{"formula": "Cs4UBr7", "sg": "C2/m", "xc": "r2SCAN+U", "opposite-spin valence band edge below the VBM [eV]": 1.71, "energy of the other spin channel's band edge above the conduction band minimum [eV]": 0.60}
{"formula": "SrNi₂F₈", "sg": "C2", "xc": "r2SCAN+U", "opposite-spin valence band edge below the VBM [eV]": 0.43, "energy of the other spin channel's band edge above the conduction band minimum [eV]": 1.50}
{"formula": "Na₂CeSbTe₄", "sg": "P2/m", "xc": "r2SCAN+rVV10", "opposite-spin valence band edge below the VBM [eV]": 0.60, "energy of the other spin channel's band edge above the conduction band minimum [eV]": 0.03}
{"formula": "PuHBr₄", "sg": "P1̄", "xc": "r2SCAN+rVV10", "opposite-spin valence band edge below the VBM [eV]": 1.71, "energy of the other spin channel's band edge above the conduction band minimum [eV]": 1.69}
{"formula": "CsSrUBr₆", "sg": "P3̄1c", "xc": "r2SCAN+U", "opposite-spin valence band edge below the VBM [eV]": 2.59, "energy of the other spin channel's band edge above the conduction band minimum [eV]": 0.37}
{"formula": "K₄U₃MoO₁₂", "sg": "I4/mmm", "xc": "r2SCAN+U", "opposite-spin valence band edge below the VBM [eV]": 1.27, "energy of the other spin channel's band edge above the conduction band minimum [eV]": 0.02}
{"formula": "Ba₃CeVS₆", "sg": "R3̄c", "xc": "r2SCAN+rVV10", "opposite-spin valence band edge below the VBM [eV]": 1.19, "energy of the other spin channel's band edge above the conduction band minimum [eV]": 0.48}
{"formula": "HgNi₅Br₁₂", "sg": "C2/m", "xc": "r2SCAN+U+rVV10", "opposite-spin valence band edge below the VBM [eV]": 0.07, "energy of the other spin channel's band edge above the conduction band minimum [eV]": 0.12}
{"formula": "CoTa2O6", "sg": "P321", "xc": "r2SCAN+U", "opposite-spin valence band edge below the VBM [eV]": 0.01, "energy of the other spin channel's band edge above the conduction band minimum [eV]": 0.01}
{"formula": "CaMn(PO₄)₂", "sg": "P3̄", "xc": "r2SCAN+U", "opposite-spin valence band edge below the VBM [eV]": 0.05, "energy of the other spin channel's band edge above the conduction band minimum [eV]": 0.71}
{"formula": "sillenite-type Bi₁₂CrO₂₀", "xc": "r2SCAN+U", "opposite-spin valence band edge below the VBM [eV]": 1.26, "energy of the other spin channel's band edge above the conduction band minimum [eV]": 0.04}
{"formula": "Cs₂CuF₈", "sg": "C2/m", "xc": "r2SCAN meta-GGA", "opposite-spin valence band edge below the VBM [eV]": 0.52, "energy of the other spin channel's band edge above the conduction band minimum [eV]": 0.52}
{"formula": "CrPTe", "sg": "P2₁3", "xc": "r2SCAN meta-GGA", "opposite-spin valence band edge below the VBM [eV]": 0.26, "energy of the other spin channel's band edge above the conduction band minimum [eV]": 0.30}
{"formula": "PbHgNpCl₆", "sg": "P3̄1c", "xc": "r2SCAN+rVV10", "opposite-spin valence band edge below the VBM [eV]": 0.05, "energy of the other spin channel's band edge above the conduction band minimum [eV]": 0.54}
{"formula": "CaMn₂(P₂O₇)₂", "sg": "P1", "xc": "r2SCAN+U", "opposite-spin valence band edge below the VBM [eV]": 0.40, "energy of the other spin channel's band edge above the conduction band minimum [eV]": 2.01}
{"formula": "UTiF₇", "sg": "P2₁", "xc": "r2SCAN+U", "opposite-spin valence band edge below the VBM [eV]": 4.32, "energy of the other spin channel's band edge above the conduction band minimum [eV]": 0.90}
{"formula": "Na₂NpGeO₆", "sg": "P4₂/m", "xc": "r2SCAN+U", "opposite-spin valence band edge below the VBM [eV]": 0.24, "energy of the other spin channel's band edge above the conduction band minimum [eV]": 0.10}
{"formula": "Na₂EuIO₆", "sg": "P2₁/c", "xc": "r2SCAN meta-GGA", "opposite-spin valence band edge below the VBM [eV]": 0.43, "energy of the other spin channel's band edge above the conduction band minimum [eV]": 2.65}
{"formula": "NiTi3Sb2(PO4)6", "sg": "R3", "xc": "r2SCAN+U", "opposite-spin valence band edge below the VBM [eV]": 2.47, "energy of the other spin channel's band edge above the conduction band minimum [eV]": 0.04}
{"formula": "Fr₂UCl₆", "sg": "P3̄m1", "xc": "r2SCAN+U", "opposite-spin valence band edge below the VBM [eV]": 1.56, "energy of the other spin channel's band edge above the conduction band minimum [eV]": 0.92}
{"formula": "Mg30CrTiO32", "sg": "P4/mmm", "xc": "r2SCAN+U", "opposite-spin valence band edge below the VBM [eV]": 0.05, "energy of the other spin channel's band edge above the conduction band minimum [eV]": 0.16}
{"formula": "TiVO₄", "sg": "C222₁", "xc": "r2SCAN+U", "opposite-spin valence band edge below the VBM [eV]": 1.51, "energy of the other spin channel's band edge above the conduction band minimum [eV]": 0.83}
{"formula": "HgNpSnCl6", "sg": "P312", "xc": "r2SCAN+rVV10", "opposite-spin valence band edge below the VBM [eV]": 0.17, "energy of the other spin channel's band edge above the conduction band minimum [eV]": 0.54}
{"formula": "C₆H₁₂ClCuNO₅", "sg": "Cc", "xc": "r2SCAN+rVV10", "opposite-spin valence band edge below the VBM [eV]": 0.09, "energy of the other spin channel's band edge above the conduction band minimum [eV]": 3.05}